DFT results

We ran r²SCAN+D4 on I substituting for Te in La2AsTe [R3m] (1 in 13) and found that its density of states within about 0.4 eV of the Fermi energy is 0.503 states/eV per atom.